ruthenium monoboride [I41md] was studied in PBEsol, where its ab-plane electron-phonon resistivity at 300 K equals 23.80 μΩ-cm, its phonon-limited resistivity along the c axis at 300 K equals 28.54 μΩ-cm, its electron-phonon coupling parameter equals 0.520 and its average distance an electron travels between collisions at 300 K equals 4.469 nm.
Within r²SCAN, Rh2PdAl3 [P4/mmm] is found to have an ab-plane electron-phonon resistivity at 300 K of 12.81 μΩ-cm, a phonon-limited resistivity along the c axis at 300 K of 6.739 μΩ-cm, an electron-phonon coupling parameter of 0.303 and an average distance an electron travels between collisions at 300 K of 21.67 nm.
RuCoGa2 [P4/mmm] was studied in r²SCAN, where its ab-plane electron-phonon resistivity at 300 K equals 4.881 μΩ-cm, its phonon-limited resistivity along the c axis at 300 K equals 5.561 μΩ-cm, its electron-phonon coupling parameter equals 0.125 and its average distance an electron travels between collisions at 300 K equals 22.54 nm.
HfZr3C2As2 [P3m1] was studied in r²SCAN, where its ab-plane electron-phonon resistivity at 300 K equals 30.48 μΩ-cm, its phonon-limited resistivity along the c axis at 300 K equals 119.9 μΩ-cm, its electron-phonon coupling parameter equals 0.645 and its average distance an electron travels between collisions at 300 K equals 3.695 nm.
Within r²SCAN, W2Nb3C5 [P-6m2] (on the lattice of W2Mo3C5) is found to have an ab-plane electron-phonon resistivity at 300 K of 23.67 μΩ-cm, a phonon-limited resistivity along the c axis at 300 K of 88.28 μΩ-cm, an electron-phonon coupling parameter of 0.699 and an average distance an electron travels between collisions at 300 K of 3.622 nm.
Within r²SCAN, CaMgSi2Al [I-4m2] is found to have an ab-plane electron-phonon resistivity at 300 K of 41.45 μΩ-cm, a phonon-limited resistivity along the c axis at 300 K of 16.85 μΩ-cm, an electron-phonon coupling parameter of 0.597 and an average distance an electron travels between collisions at 300 K of 5.951 nm.
Ru3Ir [P-6m2] was studied in r²SCAN, where its ab-plane electron-phonon resistivity at 300 K equals 7.603 μΩ-cm, its phonon-limited resistivity along the c axis at 300 K equals 9.094 μΩ-cm, its electron-phonon coupling parameter equals 0.432 and its average distance an electron travels between collisions at 300 K equals 7.444 nm.
Ti3Mo2Ni [P4/mmm] (on the lattice of Ti3Mo2Al) was studied in r²SCAN, where its ab-plane electron-phonon resistivity at 300 K equals 40.40 μΩ-cm, its phonon-limited resistivity along the c axis at 300 K equals 81.11 μΩ-cm, its electron-phonon coupling parameter equals 1.071 and its average distance an electron travels between collisions at 300 K equals 1.920 nm.
ScAgAl [P-6m2] was studied in PBEsol (remark: doubtful), where its ab-plane electron-phonon resistivity at 300 K equals 34.41 μΩ-cm, its phonon-limited resistivity along the c axis at 300 K equals 28.04 μΩ-cm and its electron-phonon coupling parameter equals 0.857.
LaPtAl3 [I4mm] (on the lattice of SrPtAl3) was studied in r²SCAN, where its ab-plane electron-phonon resistivity at 300 K equals 24.42 μΩ-cm, its phonon-limited resistivity along the c axis at 300 K equals 33.92 μΩ-cm, its electron-phonon coupling parameter equals 0.474 and its average distance an electron travels between collisions at 300 K equals 6.510 nm.
Within r²SCAN, TiNbCu2 [P4/mmm] (remark: doubtful) is found to have an ab-plane electron-phonon resistivity at 300 K of 21.90 μΩ-cm, a phonon-limited resistivity along the c axis at 300 K of 29.97 μΩ-cm, an electron-phonon coupling parameter of 0.884 and an average distance an electron travels between collisions at 300 K of 3.317 nm.
Ta2WVP4 [P-6m2] was studied in r²SCAN, where its ab-plane electron-phonon resistivity at 300 K equals 27.93 μΩ-cm, its phonon-limited resistivity along the c axis at 300 K equals 28.64 μΩ-cm, its electron-phonon coupling parameter equals 0.246 and its average distance an electron travels between collisions at 300 K equals 9.197 nm.
HfTaCSb [P63mc] (on the lattice of HfZrCSb) was studied in PBEsol, where its ab-plane electron-phonon resistivity at 300 K equals 28.08 μΩ-cm, its phonon-limited resistivity along the c axis at 300 K equals 30.65 μΩ-cm, its electron-phonon coupling parameter equals 0.500 and its average distance an electron travels between collisions at 300 K equals 5.651 nm.
Within PBEsol, BaCu3 [R-3m] (on the lattice of BaPt3) is found to have an ab-plane electron-phonon resistivity at 300 K of 17.57 μΩ-cm, a phonon-limited resistivity along the c axis at 300 K of 58.12 μΩ-cm, an electron-phonon coupling parameter of 0.369 and an average distance an electron travels between collisions at 300 K of 7.519 nm.
BaRhGa3 [I4mm] was studied in r²SCAN, where its ab-plane electron-phonon resistivity at 300 K equals 28.89 μΩ-cm, its phonon-limited resistivity along the c axis at 300 K equals 56.31 μΩ-cm, its electron-phonon coupling parameter equals 0.717 and its average distance an electron travels between collisions at 300 K equals 4.397 nm.
MgLaAu2Zn2 [P-3m1] was studied in r²SCAN, where its ab-plane electron-phonon resistivity at 300 K equals 28.42 μΩ-cm, its phonon-limited resistivity along the c axis at 300 K equals 73.37 μΩ-cm, its electron-phonon coupling parameter equals 0.820 and its average distance an electron travels between collisions at 300 K equals 4.540 nm.
ZnRuAs [P4/nmm] was studied in r²SCAN, where its ab-plane electron-phonon resistivity at 300 K equals 32.52 μΩ-cm, its phonon-limited resistivity along the c axis at 300 K equals 55.52 μΩ-cm, its electron-phonon coupling parameter equals 0.615 and its average distance an electron travels between collisions at 300 K equals 4.254 nm.
Within r²SCAN, Pd2Si [P-62m] is found to have an ab-plane electron-phonon resistivity at 300 K of 24.65 μΩ-cm, a phonon-limited resistivity along the c axis at 300 K of 18.00 μΩ-cm, an electron-phonon coupling parameter of 0.359 and an average distance an electron travels between collisions at 300 K of 9.042 nm. Experimentally, it has a resistivity of 18.91 μΩ cm (single crystal, in the basal plane, 293 K) and a resistivity of 13.73 μΩ cm (single crystal, along c, 293 K).
Hf4AlSiC2 [P-6m2] was studied in r²SCAN, where its ab-plane electron-phonon resistivity at 300 K equals 28.30 μΩ-cm, its phonon-limited resistivity along the c axis at 300 K equals 42.60 μΩ-cm, its electron-phonon coupling parameter equals 0.506 and its average distance an electron travels between collisions at 300 K equals 5.932 nm.
RuRh [I41/amd] was studied in PBEsol, where its ab-plane electron-phonon resistivity at 300 K equals 8.291 μΩ-cm, its phonon-limited resistivity along the c axis at 300 K equals 10.25 μΩ-cm, its electron-phonon coupling parameter equals 0.585 and its average distance an electron travels between collisions at 300 K equals 5.061 nm.
Within r²SCAN, Ti3VC2Si2 [P3m1] (on the lattice of Ti3VC2Ge2) is found to have an ab-plane electron-phonon resistivity at 300 K of 40.73 μΩ-cm, a phonon-limited resistivity along the c axis at 300 K of 59.70 μΩ-cm and an average distance an electron travels between collisions at 300 K of 3.330 nm.
Within PBEsol, β-SrSi2 [I41/amd] is found to have an ab-plane electron-phonon resistivity at 300 K of 24.49 μΩ-cm, a phonon-limited resistivity along the c axis at 300 K of 46.50 μΩ-cm, an electron-phonon coupling parameter of 0.361 and an average distance an electron travels between collisions at 300 K of 8.724 nm.
ScZrPSe [R3m] was studied in r²SCAN (remark: doubtful), where its ab-plane electron-phonon resistivity at 300 K equals 37.84 μΩ-cm, its phonon-limited resistivity along the c axis at 300 K equals 114.4 μΩ-cm, its electron-phonon coupling parameter equals 0.184 and its average distance an electron travels between collisions at 300 K equals 9.738 nm.
Within r²SCAN, NbMo5 [P4/mmm] is found to have an ab-plane electron-phonon resistivity at 300 K of 5.256 μΩ-cm, a phonon-limited resistivity along the c axis at 300 K of 5.884 μΩ-cm, an electron-phonon coupling parameter of 0.324 and an average distance an electron travels between collisions at 300 K of 15.13 nm.